Simulation summary

YPaSe₄ (C2/m, no. 12) was studied in r2SCAN+rVV10 shifted to the HSE06 gap, where its theoretical E_onset − Eg equals 0.36 eV, its absorption threshold for vertical transitions at α = 10 μm⁻¹ equals 2.80 eV, its direct absorption coefficient at 589 nm equals 0.00 per μm and its ideal solar cell efficiency for a 0.5 μm thick absorber with direct absorption only equals 14.2 %.